Crystal, Case, Method, Remark, Result
Mo(110) with 0.9 F per nm² on its terrace, "etch step *MoF3 + *F → MoF4(g) (the Mo is an adatom, and takes F from the terrace), 1.12 nm² cell", RPBE//r²SCAN+rVV10, not checked against measurements; the path was followed in a higher electronic state, "reaction energy (to the adsorbed products, before desorption) 0.06 eV"
the reaction CH3CH2CH2CH3* → CH3CH2CH2CH2* + H* on Si-terminated ZrSi2(021) (axes c < a < b), -, optB88-vdW//rev-vdW-DF2, not checked against measurements, reaction energy (each species adsorbed separately) -0.69 eV
the reaction CH3CHCH* → CH3CCH* + H* on Si-terminated CoSi2(111), -, r²SCAN+rVV10//rev-vdW-DF2, not checked against measurements, reaction energy (each species adsorbed separately) -0.18 eV
amorphous SiO₂ surface bearing 4.1 OH groups per nm², "reaction [C6H4N3]* + Hf(NMe2)4 → NMe2* + [C6H4N3]Hf(NMe2)3 (Hf(NMe2)4 = tetrakis(dimethylamido)hafnium) at a full inhibitor layer of benzotriazole (bound by benzotriazole + OH* → C6H4N3* + H2O; 2.1 per nm²), less one molecule per cell,, in-plane cell area 1.45 nm²", HSE06-D3(BJ)//r²SCAN+rVV10, not checked against measurements; one patch of a glass that a learned potential made; the reference layer relaxed to a lower form; the slab has a lower form, reaction energy (from the separated reactants to the adsorbed products) -1.84 eV; reaction energy (from the separated reactants to the separated products) -0.30 eV
Si(100) (2×1) reconstructed surface with every dimer atom capped by one H, "reaction Si-H* + RuCpEt(CO)2 → Si-RuEt(CO)2* + CpH (RuCpEt(CO)2 = dicarbonyl(cyclopentadienyl)(ethyl)ruthenium), in-plane cell area 1.18 nm²", optB88-vdW//r²SCAN+rVV10, not checked against measurements, reaction energy (from the separated reactants to the adsorbed products) 0.38 eV; reaction energy (from the separated reactants to the separated products) 1.10 eV; desorption energy of the gaseous product 0.72 eV
H₁₂Si₁₀₈ model of a-Si:H with 10% H, "reaction Si-H + HF → Si-F + H2 of one molecule with one Si-H bond, at one 1.49 Å bond picked as typical, with the attacked Si bonded to 2 H and 2 Si, and the leaving H to 1 Si", rev-vdW-DF2 on r²SCAN+rVV10 geometries, the same calculation in r2SCAN+rVV10 missed its lab check on reaction energies; a learned potential made the glass; some cells of the glass have a lower form, "reaction energy (from the free gas and the empty glass, with the by-product removed to the gas, negative if favourable) -0.91 eV"
the reaction cyclo[CH(SiCl2)CHCHCHCH]* → (Cp)* + SiCl2* on Si-terminated tetragonal MoSi2(112), -, optB88-vdW//rev-vdW-DF2, not checked against measurements; the surface itself rearranges, reaction energy (each species adsorbed separately) 0.57 eV
otherwise H-covered 4H-SiC(000-1) with bilayer steps, "reaction SiH2(g) → SiH2* (addition to dangling bonds; the Si atom bridges the two sites) at an atom of a step's edge and the lower terrace's nearest (bare Si and bare C), 2.62 nm² cell", RPBE//r²SCAN+rVV10, not checked against measurements; a structure isn't fully relaxed, reaction energy (from the separated reactants to the product) -4.51 eV
"clean Si(001)-2×1, strained by +3.0% in its plane, with its top layer of As", "reaction 2 As (top layer) → As2(g) + a dimer vacancy (desorption of a group V dimer) at the two atoms of one dimer (bare As and bare As), in-plane supercell area 2.51 nm²", rev-vdW-DF2//r²SCAN+rVV10, not checked against measurements; for the first to leave a perfect terrace, reaction energy (to the separated products) 6.02 eV
"N,N'-dimethylacetamidinate detachment step Al(CH₃CH(CH₂)CH₃)2(Me-amd)(ad) → Al(CH₃CH(CH₂)CH₃)2(ad) + Me-amd(ad) on the Al/Co-terminated (110) facet of CoAl", "Me-amd: N,N'-dimethylacetamidinate", rev-vdW-DF2, this method puts whole depositions too far uphill; the program warned about an electronic state, reaction energy (each species adsorbed separately) -0.34 eV
amorphous Si3N4 with 4.3 F and 4.3 NH per nm², "etch step F2(g) → F (on a further H) + F (on a further N), with the surface's N-H parted, which frees HF (the first reaction of F2 near the Si-N back bond of (*N)SiF3; once the site has reacted with 2 HF), at a site with one Si that starts bonded to F at 1.57, F at 1.58, F at 1.58 and N at 1.67 Å, 1.16 nm² cell", RPBE//r²SCAN+rVV10, "not checked against measurements; its edge-sharing tetrahedra may be unusually reactive; one patch of a glass that a learned potential made; one site of one small amorphous model; the surface is metastable, as it has a lower form", reaction energy (from the separated reactants to the product) -0.86 eV
uncovered GaN (10-10) crystal face, "etch step (*N)2(*NCl)GaCl → the surface without it + GaCl(g) (GaCl leaving; once the site has reacted with 1 Cl2), A_cell = 0.99 nm²", rev-vdW-DF2//r²SCAN+rVV10, not checked against measurements, reaction energy (to the separated products) 5.72 eV